First-principles data

PuCl₄ (plutonium tetrachloride) (P2/c, #13); r²SCAN+rVV10; Pu–Cl nearest-neighbor distance: 2.47 Å
MnPd₄Au₄ (I4/mmm, #139); r2SCAN; Mn–Au nearest-neighbor distance: 2.79 Å; nearest-neighbour spacing d(Pd–Pd): 2.79 Å
K2MoO2S2 (C2/c); r²SCAN+rVV10; Mo–O nearest-neighbor distance: 1.75 Å; Mo–S nearest-neighbor distance: 2.22 Å; K–O nearest-neighbor distance: 2.74 Å
C7H19Cl2CuN3 (P-1); r²SCAN+rVV10; N–H nearest-neighbor distance: 1.02 Å; H–C nearest-neighbor distance: 1.09 Å; N–C nearest-neighbor distance: 1.47 Å; N–Cu nearest-neighbor distance: 1.98 Å; H–Cl nearest-neighbor distance: 2.29 Å